Relaxed structures from a DFT study of C on Ga's site at the Ga core of the Lomer edge dislocation in GaAs (F-43m)

They can include metastable forms and reference structures, such as a clean host or a free molecule. Learned potentials proposed many of the starting structures, and made any amorphous part.

The defect in the dipole's cell (As280CGa279, charge +1), relaxed in r2SCAN:
560
Lattice="19.9079 -20.1493 -2.0116 19.9108 20.1493 1.9971 0 0 16.0337" pbc="T T T"
As 14.46 -5.163 -0.052
Ga 11.805 -1.172 -0.083
Ga 19.95 -18.003 -0.007
As 22.042 -16.562 -0.007
As 18.073 -16.512 -0.007
Ga 24.434 -12.287 -0.011
Ga 20.438 -12.249 -0.006
Ga 16.545 -12.145 -0.005
Ga 12.631 -11.982 -0.003
As 26.51 -10.884 -0.011
As 18.528 -10.752 -0.003
As 22.454 -10.815 -0.01
As 10.614 -10.678 0
As 14.637 -10.681 -0.003
Ga 12.607 -6.677 -0.011
Ga 8.65 -6.649 -0.02
Ga 16.465 -6.525 -0.031
Ga 20.367 -6.48 -0.007
Ga 24.376 -6.469 -0.01
Ga 28.469 -6.377 -0.011
Ga 32.586 -6.379 -0.012
As 10.645 -5.335 -0.019
As 6.75 -5.195 -0.022
As 18.351 -5.039 -0.004
As 22.313 -5.028 -0.009
As 26.355 -4.975 -0.011
As 34.699 -4.977 -0.013
As 30.527 -4.855 -0.011
Ga 9.38 -1.225 -0.009
Ga 5.556 -0.814 0
Ga 15.683 -0.827 0
Ga 1.545 -0.74 0
Ga 19.691 -0.744 -0.007
Ga 23.725 -0.699 -0.009
Ga 37.327 -0.698 -0.013
Ga 27.818 -0.621 -0.01
Ga 33.234 -0.62 -0.012
As 12.437 -2.485 1.94
As 19.555 -19.404 1.997
Ga 18.29 -15.096 1.998
Ga 22.254 -15.138 1.998
As 20.324 -13.668 2
As 24.345 -13.737 1.995
As 16.475 -13.518 2.001
Ga 22.453 -9.37 1.995
Ga 26.499 -9.393 1.994
Ga 10.615 -9.324 1.997
Ga 14.626 -9.329 1.997
Ga 18.512 -9.341 1.99
As 8.619 -7.99 1.991
As 12.625 -8.008 1.998
As 16.556 -7.901 1.982
As 20.467 -7.901 1.997
As 24.461 -7.929 1.994
As 28.512 -7.876 1.993
Ga 10.627 -4.013 1.995
Ga 6.847 -3.853 1.997
Ga 14.373 -3.849 1.99
Ga 18.163 -3.625 1.998
Ga 22.131 -3.597 1.995
Ga 26.221 -3.52 1.994
Ga 34.833 -3.521 1.992
Ga 30.528 -3.361 1.993
As 8.797 -2.504 1.995
As 5.121 -2.209 2.001
As 16.11 -2.216 2
As 20.049 -2.148 1.996
As 24.057 -2.118 1.995
As 36.995 -2.118 1.99
As 28.223 -2.024 1.993
As 32.83 -2.024 1.991
Ga 8.18 1.914 2.004
Ga 13.031 1.916 2.009
Ga 4.051 2.101 2.004
Ga 17.175 2.095 1.997
Ga 21.19 2.145 1.996
Ga 25.128 2.205 1.996
Ga 35.923 2.206 1.991
Ga 28.793 2.68 1.994
Ga 32.259 2.682 1.993
As 10.611 3.11 2.003
As 6.24 3.469 2.002
As 14.982 3.456 1.998
As 19.093 3.58 1.996
As 23.067 3.637 1.997
As 26.769 3.931 1.995
As 34.282 3.933 1.993
As 30.525 4.278 1.994
Ga 8.6 7.722 2.001
Ga 12.633 7.718 1.999
Ga 16.696 7.841 1.987
Ga 20.699 7.893 1.995
Ga 24.596 8.005 1.997
Ga 28.509 8.167 1.996
As 10.617 9.242 1.999
As 14.63 9.26 1.997
As 18.678 9.318 1.992
As 22.609 9.393 1.995
As 26.503 9.47 1.999
Ga 24.663 13.601 1.985
Ga 16.77 13.678 1.998
Ga 20.778 13.668 1.996
As 18.832 15.121 1.996
As 22.796 15.113 1.994
Ga 19.95 -18.004 4.001
As 22.043 -16.564 4
As 18.073 -16.513 4.001
Ga 24.431 -12.286 4.001
Ga 20.428 -12.237 4.002
Ga 16.542 -12.138 4.003
Ga 12.629 -11.972 4.004
As 26.509 -10.883 3.999
As 22.451 -10.814 4.001
As 10.615 -10.663 4.005
As 14.636 -10.671 4.003
As 18.517 -10.733 4.002
Ga 8.64 -6.658 4.005
Ga 12.598 -6.668 4.003
Ga 16.485 -6.551 4.002
Ga 20.367 -6.476 4
Ga 24.377 -6.469 3.998
Ga 28.469 -6.377 3.997
Ga 32.585 -6.379 3.996
As 10.624 -5.341 4.004
As 6.733 -5.212 4.005
As 14.49 -5.204 4.003
As 18.352 -5.037 4.001
As 22.317 -5.028 4
As 26.356 -4.976 3.998
As 34.697 -4.977 3.996
As 30.527 -4.855 3.997
Ga 9.398 -1.23 4.004
Ga 11.832 -1.229 4.004
Ga 5.549 -0.82 4.007
Ga 15.681 -0.821 4.002
Ga 1.54 -0.743 4.008
Ga 19.694 -0.743 4.001
Ga 23.728 -0.7 3.999
Ga 37.324 -0.7 3.995
Ga 27.819 -0.622 3.998
Ga 33.233 -0.622 3.996
As 7.749 0.532 4.006
As 13.482 0.528 4.003
As 3.676 0.697 4.008
As 17.555 0.693 4.001
As 21.586 0.745 4
As 25.622 0.816 4
As 35.43 0.816 3.994
As 29.283 1.341 3.998
As 31.77 1.343 3.996
Ga 10.614 4.641 4.004
Ga 6.402 4.913 4.006
Ga 14.824 4.907 4.003
Ga 18.884 5.003 4.002
Ga 22.851 5.054 4.003
Ga 26.68 5.304 4
Ga 34.372 5.305 3.998
Ga 30.525 5.577 3.999
As 8.58 6.216 4.005
As 12.649 6.213 4.004
As 16.79 6.401 4.003
As 20.812 6.474 4.003
As 24.666 6.632 4.003
As 28.516 6.837 4.001
As 32.535 6.838 4
Ga 10.619 10.748 4.004
Ga 14.645 10.751 4.003
Ga 18.682 10.764 4.001
Ga 22.619 10.793 3.996
Ga 26.527 10.831 3.994
As 16.681 12.215 4.002
As 20.668 12.24 4
As 24.574 12.229 3.992
As 12.633 12.271 4.004
Ga 22.982 16.524 4
Ga 19.014 16.552 4.002
As 21.096 18.002 4
As 19.559 -19.404 6.006
Ga 18.292 -15.096 6.005
Ga 22.258 -15.14 6.005
As 20.327 -13.67 6.002
As 24.35 -13.742 6.006
As 16.476 -13.519 6.005
Ga 22.452 -9.367 6.003
Ga 26.499 -9.392 6.003
Ga 30.525 -9.399 6.001
Ga 10.615 -9.324 6.012
Ga 14.626 -9.328 6.008
Ga 18.512 -9.34 6.013
As 8.619 -7.99 6.019
As 12.625 -8.008 6.009
As 16.556 -7.901 6.022
As 20.466 -7.899 6.004
As 24.461 -7.929 6.003
As 28.511 -7.874 6.002
Ga 10.627 -4.013 6.013
Ga 6.847 -3.853 6.013
Ga 14.373 -3.849 6.017
Ga 18.163 -3.625 6.003
Ga 22.131 -3.598 6.004
Ga 26.221 -3.52 6.002
Ga 34.833 -3.521 6
Ga 30.528 -3.361 6.001
As 8.798 -2.504 6.012
As 5.121 -2.209 6.012
As 16.11 -2.216 6.003
As 20.049 -2.148 6.005
As 24.057 -2.118 6.004
As 36.995 -2.119 5.999
As 28.223 -2.025 6.002
As 32.83 -2.025 6
Ga 8.18 1.914 6.008
Ga 13.031 1.916 5.996
Ga 4.052 2.1 6.012
Ga 17.175 2.094 6.005
Ga 21.19 2.144 6.005
Ga 25.127 2.203 6.004
Ga 35.924 2.204 5.999
Ga 28.793 2.679 6.002
Ga 32.259 2.68 6.001
As 10.611 3.11 6.006
As 6.24 3.469 6.01
As 14.982 3.456 6.008
As 19.093 3.58 6.007
As 23.066 3.635 6.005
As 26.769 3.929 6.003
As 34.282 3.931 6
As 30.525 4.276 6.001
Ga 8.599 7.723 6.008
Ga 12.634 7.719 6.009
Ga 16.698 7.842 6.018
Ga 20.705 7.899 6.008
Ga 24.604 8.017 6.004
Ga 28.512 8.176 6.003
As 10.617 9.243 6.01
As 14.631 9.261 6.01
As 18.68 9.32 6.013
As 22.615 9.402 6.005
As 26.512 9.488 6.004
Ga 24.65 13.592 6.003
Ga 16.767 13.677 6.007
Ga 20.773 13.667 6.004
As 18.826 15.12 6.006
As 22.787 15.11 6.004
As 12.437 -2.485 6.069
Ga 19.958 -18.002 8.009
As 22.052 -16.566 8.01
As 18.078 -16.513 8.009
Ga 24.432 -12.284 8.007
Ga 20.438 -12.248 8.007
Ga 16.545 -12.144 8.009
Ga 12.631 -11.982 8.01
As 26.51 -10.883 8.006
As 18.527 -10.751 8.006
As 22.453 -10.813 8.007
As 10.614 -10.678 8.008
As 14.637 -10.681 8.008
Ga 12.607 -6.676 8.018
Ga 8.651 -6.649 8.03
Ga 16.464 -6.525 8.036
Ga 20.366 -6.48 8.008
Ga 24.376 -6.469 8.007
Ga 28.469 -6.377 8.006
Ga 32.585 -6.377 8.005
As 10.646 -5.334 8.027
As 6.751 -5.194 8.033
As 18.351 -5.039 8.006
As 22.313 -5.028 8.009
As 26.354 -4.975 8.007
As 34.699 -4.976 8.005
As 30.527 -4.855 8.006
Ga 9.38 -1.226 8.017
Ga 5.556 -0.815 8.014
Ga 15.683 -0.827 8.004
Ga 1.545 -0.741 8.016
Ga 19.69 -0.745 8.009
Ga 23.725 -0.7 8.008
Ga 37.328 -0.699 8.003
Ga 27.817 -0.622 8.007
Ga 33.234 -0.621 8.005
As 7.747 0.545 8.021
As 13.489 0.538 8.004
As 3.68 0.699 8.018
As 17.55 0.694 8.012
As 21.581 0.744 8.01
As 25.619 0.816 8.009
As 35.432 0.816 8.003
As 29.282 1.341 8.006
As 31.77 1.343 8.005
Ga 10.615 4.648 8
Ga 6.408 4.904 8.018
Ga 14.793 4.857 8.039
Ga 18.873 4.999 8.014
Ga 22.847 5.052 8.008
Ga 26.678 5.304 8.006
Ga 34.372 5.305 8.003
Ga 30.525 5.577 8.004
As 8.579 6.216 8.013
As 12.646 6.21 8.015
As 16.766 6.373 8.028
As 20.805 6.47 8.011
As 24.663 6.631 8.004
As 28.514 6.836 8.003
As 32.535 6.837 8.002
Ga 14.643 10.754 8.013
Ga 18.687 10.774 8.013
Ga 22.621 10.796 8.012
Ga 26.527 10.832 8.012
As 16.681 12.217 8.012
As 20.673 12.246 8.011
As 24.575 12.231 8.014
As 12.632 12.274 8.013
Ga 22.982 16.524 8.009
Ga 19.015 16.552 8.01
As 21.096 18.002 8.01
As 14.46 -5.163 8.059
Ga 11.805 -1.172 8.092
As 19.588 -19.407 10.014
Ga 18.293 -15.097 10.013
Ga 22.258 -15.139 10.012
As 20.328 -13.671 10.012
As 24.348 -13.738 10.011
As 16.477 -13.521 10.014
Ga 18.53 -9.361 10.01
Ga 22.456 -9.369 10.012
Ga 26.501 -9.393 10.011
Ga 30.525 -9.399 10.01
Ga 10.614 -9.344 10.014
Ga 14.629 -9.343 10.015
As 8.608 -8.024 10.011
As 12.624 -8.03 10.011
As 16.573 -7.934 10.01
As 20.47 -7.902 10.012
As 24.463 -7.93 10.011
As 28.511 -7.874 10.01
Ga 10.629 -4.034 10.05
Ga 6.875 -3.839 10.05
Ga 18.166 -3.638 10.01
Ga 22.128 -3.598 10.013
Ga 26.219 -3.52 10.011
Ga 34.838 -3.52 10.009
Ga 30.528 -3.361 10.01
As 5.149 -2.2 10.027
As 16.113 -2.22 10.008
As 20.04 -2.149 10.015
As 24.052 -2.118 10.013
As 37.004 -2.117 10.008
As 28.221 -2.024 10.011
As 32.833 -2.024 10.009
Ga 12.932 1.816 10.036
Ga 8.218 1.92 10.026
Ga 4.069 2.102 10.021
Ga 17.148 2.086 10.019
Ga 21.177 2.144 10.013
Ga 25.122 2.205 10.012
Ga 35.927 2.206 10.006
Ga 28.791 2.679 10.01
Ga 32.259 2.681 10.009
As 10.598 3.12 10.007
As 6.257 3.458 10.027
As 19.072 3.571 10.018
As 23.057 3.634 10.013
As 26.766 3.929 10.01
As 34.283 3.931 10.008
As 30.524 4.277 10.008
Ga 8.601 7.723 10.017
Ga 12.628 7.72 10.017
Ga 16.7 7.85 10.017
Ga 20.7 7.896 10.014
Ga 24.596 8.006 10.009
Ga 28.509 8.167 10.009
As 10.615 9.246 10.017
As 14.628 9.261 10.017
As 18.681 9.324 10.016
As 22.61 9.394 10.012
As 26.504 9.471 10.006
Ga 24.664 13.602 10.022
Ga 16.77 13.679 10.017
Ga 20.78 13.671 10.016
As 18.832 15.122 10.016
As 22.797 15.115 10.016
Ga 14.354 -3.813 10.102
As 8.847 -2.477 10.051
As 14.918 3.381 10.062
As 12.378 -2.395 10.273
Ga 19.958 -18.003 12.018
As 22.053 -16.567 12.014
As 18.078 -16.513 12.016
Ga 24.433 -12.285 12.016
Ga 20.438 -12.248 12.017
Ga 16.547 -12.146 12.019
Ga 12.63 -11.985 12.02
As 26.511 -10.883 12.015
As 18.528 -10.751 12.018
As 22.453 -10.814 12.016
As 10.614 -10.68 12.021
As 14.638 -10.685 12.019
Ga 8.622 -6.704 12.022
Ga 12.597 -6.705 12.02
Ga 16.516 -6.582 12.019
Ga 20.373 -6.482 12.017
Ga 24.379 -6.47 12.015
Ga 28.469 -6.377 12.015
Ga 32.586 -6.378 12.014
As 10.61 -5.399 12.021
As 14.506 -5.26 12.02
As 6.738 -5.229 12.022
As 18.358 -5.042 12.018
As 22.318 -5.029 12.017
As 26.356 -4.975 12.015
As 34.699 -4.976 12.013
As 30.527 -4.855 12.014
C 11.914 -1.398 12.021
Ga 9.738 -1.289 12.021
Ga 15.614 -0.877 12.018
Ga 5.668 -0.818 12.024
Ga 1.587 -0.74 12.025
Ga 19.654 -0.75 12.017
Ga 23.711 -0.7 12.016
Ga 37.343 -0.698 12.011
Ga 27.813 -0.621 12.015
Ga 33.239 -0.62 12.013
As 13.191 0.215 12.019
As 7.985 0.486 12.023
As 3.76 0.689 12.024
As 17.475 0.677 12.018
As 21.552 0.741 12.017
As 25.608 0.815 12.016
As 35.443 0.816 12.011
As 29.281 1.341 12.014
As 31.771 1.343 12.013
Ga 10.611 4.643 12.021
Ga 6.404 4.912 12.023
Ga 14.809 4.888 12.019
Ga 18.874 5.001 12.018
Ga 22.846 5.052 12.017
Ga 26.676 5.302 12.014
Ga 34.373 5.304 12.012
Ga 30.524 5.575 12.013
As 8.58 6.217 12.022
As 12.645 6.212 12.021
As 16.777 6.389 12.019
As 20.805 6.47 12.017
As 24.662 6.629 12.014
As 28.514 6.834 12.013
As 32.535 6.834 12.011
Ga 14.642 10.754 12.02
Ga 18.685 10.773 12.019
Ga 22.613 10.788 12.016
Ga 26.513 10.811 12.012
As 16.68 12.217 12.02
As 20.671 12.244 12.018
As 24.568 12.218 12.015
As 12.632 12.274 12.021
Ga 23.001 16.527 12.02
Ga 19.025 16.554 12.02
As 21.114 18.005 12.02
As 12.378 -2.396 13.77
Ga 14.354 -3.813 13.939
As 19.558 -19.403 14.022
Ga 18.293 -15.098 14.022
Ga 22.259 -15.142 14.019
As 20.329 -13.672 14.021
As 24.351 -13.743 14.016
As 16.477 -13.521 14.024
Ga 18.53 -9.361 14.027
Ga 22.456 -9.37 14.02
Ga 26.501 -9.393 14.019
Ga 30.526 -9.399 14.018
Ga 10.614 -9.344 14.027
Ga 14.629 -9.344 14.023
As 8.608 -8.024 14.033
As 12.624 -8.031 14.029
As 16.573 -7.934 14.028
As 20.47 -7.902 14.022
As 24.463 -7.93 14.02
As 28.512 -7.875 14.019
Ga 10.629 -4.034 13.992
Ga 6.875 -3.839 13.995
Ga 18.166 -3.638 14.026
Ga 22.128 -3.598 14.02
Ga 26.219 -3.52 14.019
Ga 34.838 -3.52 14.017
Ga 30.529 -3.361 14.018
As 8.847 -2.477 13.991
As 5.149 -2.199 14.021
As 16.114 -2.22 14.028
As 20.04 -2.148 14.021
As 24.052 -2.117 14.02
As 37.004 -2.117 14.015
As 28.221 -2.024 14.019
As 32.834 -2.024 14.017
Ga 12.933 1.817 14.002
Ga 8.218 1.92 14.019
Ga 4.07 2.102 14.027
Ga 17.147 2.086 14.016
Ga 21.176 2.144 14.02
Ga 25.121 2.204 14.021
Ga 35.927 2.206 14.015
Ga 28.791 2.679 14.019
Ga 32.259 2.681 14.017
As 10.599 3.12 14.035
As 14.918 3.381 13.977
As 6.258 3.458 14.018
As 19.072 3.571 14.017
As 23.057 3.634 14.02
As 26.766 3.929 14.019
As 34.283 3.931 14.016
As 30.524 4.277 14.018
Ga 8.601 7.723 14.027
Ga 12.628 7.72 14.024
Ga 16.7 7.85 14.021
Ga 20.7 7.895 14.021
Ga 24.596 8.005 14.02
Ga 28.508 8.165 14.019
As 10.615 9.245 14.025
As 14.628 9.261 14.023
As 18.681 9.324 14.022
As 22.609 9.394 14.02
As 26.504 9.47 14.02
Ga 24.644 13.584 14.02
Ga 16.769 13.679 14.024
Ga 20.776 13.669 14.022
As 18.83 15.122 14.023
As 22.792 15.113 14.022
As 7.747 0.545 16.025
As 13.489 0.538 16.034
As 3.68 0.7 16.032
As 17.55 0.694 16.024
As 21.582 0.746 16.025
As 25.62 0.817 16.025
As 35.432 0.817 16.019
As 29.282 1.342 16.023
As 31.77 1.344 16.022
Ga 10.615 4.648 16.042
Ga 6.409 4.904 16.027
Ga 14.793 4.857 16
Ga 18.872 4.998 16.021
Ga 22.846 5.051 16.025
Ga 26.677 5.302 16.024
Ga 34.373 5.303 16.021
Ga 30.524 5.575 16.023
As 8.58 6.216 16.03
As 12.646 6.21 16.026
As 16.765 6.373 16.01
As 20.804 6.468 16.023
As 24.662 6.628 16.024
As 28.514 6.834 16.024
As 32.535 6.834 16.023
Ga 14.642 10.753 16.027
Ga 18.685 10.773 16.026
Ga 22.613 10.787 16.025
Ga 26.513 10.811 16.028
As 16.68 12.216 16.027
As 20.671 12.244 16.026
As 24.568 12.218 16.025
As 12.632 12.273 16.029
Ga 23 16.527 16.024
Ga 19.025 16.554 16.026
As 21.114 18.006 16.024
